Ba₁₂Mg₂ZrAs₈Te₄ [P2] was studied in r2SCAN+rVV10, where its bulk modulus B0 equals 37 GPa. InAl4N5 [I-4] was studied in r²SCAN, where its bulk modulus B0 equals 195 GPa. Gd₁₂Mg₃Al₁₀Si₆O₄₈ [R-3] was studied in r²SCAN, where its bulk modulus B0 equals 169 GPa. Within r²SCAN, CaTi₃O₇ [P2₁/m] is found to have a bulk modulus B0 of 153 GPa. Nb₂WO₈ [Pmn2₁] was studied in r²SCAN, where its bulk modulus B0 equals 158 GPa. Fe₁₅Co₁₂Cu₂Ga₃ [R-3m] was studied in r²SCAN, where its bulk modulus B0 equals 178 GPa. ScSn [Cmcm] was studied in r²SCAN, where its bulk modulus B0 equals 76 GPa. KBaBiZrO6 [F-43m] was studied in GGA-PBEsol, where its bulk modulus B0 equals 143 GPa.